| compound | symmetry | case | method | remark | result |
|---|---|---|---|---|---|
| hexagonal lanthana | P-3m1 | C substituting for O, net spin moment: 1 μB for charge +1, 2 μB for charge 0, metastable defect configuration for charge +1 | HISS | one charge is never the lowest (negative U); a lower electronic state was found; the host also self-traps holes; such values missed their lab check | vertical PL energy, valence band hole captured by the defect at q = 0 1.48 eV; vertical photoionisation energy for hole release from charge state +1 3.13 eV |
| monoclinic hafnia | - | complex of Nb substituting for Hf and an interstitial H atom, net spin moment: 1 μB for charge +1, 0 μB for charge 0, metastable defect configuration for charge +1 | HISS | a lower electronic state was found; one vibration describes it poorly; the host also self-traps holes; such barriers missed their lab check, and real ones can be far lower | classical barrier to hole trapping by the defect in charge state 0, from configuration-coordinate curves 0.41 eV; activation barrier for capture of a hole at charge 0, Marcus model 0.21 eV |
| reaction Co(Me-amd)2* → Co(CH3NC(CH2)NCH3)(Me-amd)* + H* on Si-terminated CoSi2(111) precovered with 8.1 H per nm² | - | 1.49 nm² cell, Me-amd: N,N'-dimethylacetamidinate | RPBE//rev-vdW-DF2 | the layer has a lower arrangement that the search missed; the clean surface was searched harder than the layer | difference in gas-referenced transition-state energy between the covered and clean surfaces (covered − clean) 0.65 eV |
| t-KNbO₃(001) (space group P4mm) between Ru-terminated RuAl(001) electrodes in short circuit | - | 16 cation planes thick, ending in NbO2 below and KO above, CsCl-type RuAl strained to fit the film, abrupt single-domain model, at the top electrode | r²SCAN+rVV10 | this method missed its lab check; the electrode is strained by up to 5.8%; sensitive to the k-mesh; carriers spilled into the film in r2SCAN+rVV10, so barriers and fields reflect a pinned band edge, not the interface; includes any change in the interface's bonding | change in electron Schottky barrier height on polarization reversal (P away from minus toward the electrode) 0.41 eV; effective screening length λ_eff 0.064 Å |
| gaseous WHF(CO)5 | - | - | ωB97X-D3(BJ) | - | permanent electric dipole moment (μ) 1.42 D |
| RuSi (ruthenium monosilicide) | Pm-3m | Ag diffusing by the vacancy mechanism, Si sublattice, paired with V_Si, rich limits at the elemental references or the onset of spontaneous vacancy formation, other compounds not considered | RPBE on r²SCAN geometries | the same calculation in r2SCAN missed its lab check; may not be converged with the cell's size; diffusion in real samples may be far faster | Q with thermal equilibrium vacancies (Ru-rich limit) 2.30 eV; Q with thermal equilibrium vacancies (Si-rich limit) 2.77 eV |
| hydroxylated α-Al₂O₃(0001), with 5.1 terminal OH and 5.1 bridging OH per nm² | - | reaction O-H* + Si2Cl6 → O-Si(SiCl3)Cl2* + HCl (first ligand exchange; SiCl3 = trichlorosilyl), calculated in a cell of 1.37 square nanometers | transition-state theory on r²SCAN+rVV10 | this method missed its lab check on barriers; a higher saddle may lie on the way | log10 of the reaction rate per free site (s⁻¹) from the gas phase at 1 Torr and 100 °C 3.9; log10 of the reaction rate per free site (s⁻¹) from the gas phase at 1 Torr and 200 °C 2.9; log10 of the reaction rate per free site (s⁻¹) from the gas phase at 1 Torr and 300 °C 2.2; log10 of the reaction rate per free site (s⁻¹) from the gas phase at 1 Torr and 400 °C 1.8; base-10 logarithm of the forward reaction rate constant (s⁻¹) from the adsorbed complex at 100 °C 9.6; base-10 logarithm of the forward reaction rate constant (s⁻¹) from the adsorbed complex at 200 °C 10.0 |
| CH2CHCHC adsorbed on Al-terminated Ni2Al3(10-11) | - | - | r²SCAN+rVV10//rev-vdW-DF2 | the same calculation in rev-vdW-DF2 missed its lab check | reaction energy of formation from gaseous CH₄ and gaseous H₂ 3.75 eV |
| MoOCl₃* dissociation to MoCl₃* + O* on CO/Mo(110) with 10.7 CO species/nm² | - | 1.12 nm² of surface per periodic cell | RPBE//rev-vdW-DF2 | the saddle has no imaginary mode on a rigid slab; an earlier saddle may be higher | TS energy vs. gas-phase reactant 2.89 eV; difference in gas-referenced transition-state energy between the covered and clean surfaces (covered − clean) 5.61 eV |
| GaN (space group P63mc) doped with 1.2×10²¹ cm⁻³ Hf (2.78% of the Ga sublattice) | - | regularly spaced neutral dopants, constrained to the pristine r2SCAN cell, no SO coupling | HSE06 on r²SCAN geometries | this method missed its lab check | m*_opt ∥ c (undoped host, rigid bands, same n) 0.413 mₑ; m_opt,⊥c (undoped host, RBA, matched electron concentration) 0.465 mₑ |
| a-Si₃N₄ with F and NH after structural rearrangement | - | one impact of a neutral 35 eV Ar atom, incident at 0° to the surface normal, trajectory 1.77 Å from H (height 0.7 Å above the top) and 1.30 Å from a top-level N, 0 K slab | r²SCAN molecular dynamics | not checked against measurements; one trajectory, not a mean; a learned potential made the glass | reflected Ar kinetic energy 2.66 eV; final-to-initial energy ratio of scattered Ar 7.6 %; angle of emergence of the backscattered Ar from the normal 29 degrees; change in flight direction of the Ar projectile on reflection 151 degrees |
| otherwise clean Si0.75Ge0.25(001)-2×1 | - | band of the Si-Cl stretch of Cl bonded to Si (one mode per cell) at the reacting site before the step Cl* + H* → HCl(g) (at the two atoms of one dimer (Si-Cl and Si-H)), cell covering 2.4 square nanometres | r²SCAN+rVV10 | - | harmonic frequency ω 521 cm-1; harmonic frequency with H replaced by D 533 cm-1 |
| the aqueous cleavage of the Si-N bond of SiH(OH)2-NHSiH3 (a cluster model of silicon nitride) by water (helped by NH3) | - | 3 further explicit waters, etchant at 1 mol/L, associative path | ωB97M-V/SMD//B3LYP-D4 | this method missed its lab check; ωB97M-V's Si-N barriers are far below those from measured etch rates | ΔE‡_elec(gas) contribution to ΔG‡ (25 °C) -47.9 kJ/mol; implicit solvation term in ΔG‡ (25 °C) 35.1 kJ/mol; ΔZPVE term in ΔG‡ (25 °C) 10.8 kJ/mol; ΔH‡_thermal (25 °C, excl. ZPE) -5.8 kJ/mol; entropy correction (-TΔS) to the Gibbs activation energy at 25 °C 65.6 kJ/mol |
| ZB indium phosphide | - | Y substituting for In, lowest-energy configuration for each charge state | HSE06 | - | change in defect formation energy at -1.5% volumetric strain under hydrostatic deformation, charge state 0 74 meV; change in defect formation energy at +1.5% volumetric strain under hydrostatic deformation, charge state 0 -71 meV; change in defect formation energy at -2% biaxial strain in the (001) plane for charge state 0 77 meV; change in defect formation energy at +2% biaxial strain in the (001) plane for charge state 0 -101 meV; strain-induced shift in formation energy for charge state q = 0, uniaxial stress along [110], ε = -1% 20 meV; strain-induced shift in formation energy for charge state q = 0, uniaxial stress along [110], ε = +1% -24 meV |
| RuAl | Pm-3m | N-O pair (interstitial N and interstitial O), CsCl type structure, 108-site supercell, 2.42 Å apart, sharing 1 host neighbour, N beside 2 Al and 4 Ru, O beside 2 Al and 2 Ru | PBEsol on rescaled r²SCAN geometries | not checked against measurements; the interaction reaches far, so further shells and periodic images may matter | binding energy (positive for attraction) -0.436 eV |
| amorphous SrTiO₃ with one added Mo atom | - | charge state q = +6, electron chemical potential at midgap, average over the cells' most stable sites | HSE06 on r²SCAN geometries | not checked against measurements; a learned potential made the glass | formation energy with μ_Mo set to the energy of an isolated Mo atom -5.63 eV |
| SrHfO₃ perovskite (2 Bi_Sr + 1 Sr vacancy per 8 f.u.) | - | lowest in energy of the configurations tested, no applied stress, space group Pm | GGA-PBEsol | not checked against measurements | lowest Γ-point optical phonon frequency (39-atom cell, no LO-TO splitting) 46 cm-1; maximum optical phonon frequency at Γ (39-atom cell, LO–TO splitting neglected) 821 cm-1 |
| clean Rh(111) surface | - | Cl atom (bonded to P; one of 2 alike) of intact adsorbed PCl3, adsorption density 1.01 nm⁻² | RPBE ΔSCF on r²SCAN+rVV10 geometries | its lab check passed, but had no case like this; at best metastable, as a reacted form is lower | Cl 2p3/2 BE (vs. EF, one-point calibration to experiment) 199.13 eV |
| (101) surface of α-cristobalite SiO₂ with 4.9 Q³ silanols per nm² | - | reaction Ta-O-H* + TiCl4 → Ta-O-TiCl3* + HCl (next cycle's ligand exchange; following O-H* + TaCl5 → O-TaCl4* + HCl and then O-TaCl4* + H2O → O-TaCl3(OH)* + HCl and then O-TaCl3(OH)* + H2O → O-TaCl2(OH)2* + HCl and then O-TaCl2(OH)2* + H2O → O-TaCl(OH)3* + HCl and then O-TaCl(OH)3* + H2O → O-Ta(OH)4* + HCl; the grafted Ta is bonded to one O and one OH of the surface), calculated in a cell of 1.63 square nanometers | HSE06-D3(BJ)//r²SCAN+rVV10 | r2SCAN+rVV10 missed its lab check on barriers | activation energy from the adsorbed state 1.01 eV; transition-state energy relative to the separated reactants -0.49 eV; reverse activation barrier Ea,r with respect to the adsorbed products 0.31 eV |
| 4H-silicon carbide | - | complex of Ge substituting for Si and a C monovacancy, 4H structure, net charge -2, at the C position with 4 Si atoms 1.89 Å away and the Si position with 4 C atoms 1.89 to 1.90 Å away | r²SCAN | such values missed their lab check | initial-state C 1s core-level binding energy shift relative to the pristine crystal, averaged over 2 atoms at 2.5 Å from the defect center (lower value of 2 inequivalent site types at that distance) -0.93 eV; initial-state ΔEB(C 1s) w.r.t. perfect crystal (one atom at r = 2.5 Å from defect center, higher-valued of 2 site types at this r) -0.55 eV; mean initial-state C 1s binding energy shift of 2 atoms at 3.1 Å from the defect centre, relative to the pristine crystal -0.98 eV; mean initial-state C 1s binding energy shift of 2 atoms at 3.2 Å from the defect centre, relative to the pristine crystal -0.43 eV; C 1s EB(defective) − EB(pristine) in the initial-state picture for an atom 3.8 Å from the defect centre -0.98 eV; C 1s EB(defective) − EB(pristine) in the initial-state picture for an atom 3.9 Å from the defect centre -0.93 eV |
| amorphous oxide of In and Zn in the atomic ratio 5:1 | - | O atom (bonded to 3 In; 2.86 Å from the defect) at an O vacancy (charge +2; the missing O was bonded to 3 In; nearest metals In at 2.5 Å, In at 2.6 Å, In at 2.6 Å, In at 3.4 Å and In at 3.4 Å) | HSE06 on r²SCAN geometries | such values missed their lab check; a learned potential made the glass | ¹⁷O quadrupolar coupling constant C_Q 5.80 MHz |
| rutile germania | P4₂/mnm | complex of an O monovacancy and an interstitial H atom, charge +1, C2v symmetry, local vibrational mode: the 2nd highest of 3 | HSE06 at r²SCAN's lattice | the H fills the vacancy | harmonic frequency ω 994 cm-1 |
| Zr-site co-substituted BaZrO₃ perovskite (1 In + 1 Ta, 8-f.u. cell) | - | energetically most favorable arrangement found, stress-free cell (P-1) | DD-PBE0 on r²SCAN+rVV10 geometries | not checked against measurements; its symmetry isn't settled | calculated bandgap 4.6 eV |
| single Bi adatom at a square-microfacet (A-type) step on the Hf(0001) surface | - | - | RPBE | the same calculation in r2SCAN+rVV10 missed its lab check on metal adatoms; the slab's magnetism may be an artefact | E_ads(step foot) relative to the gas-phase atom (negative = exothermic) -4.014 eV |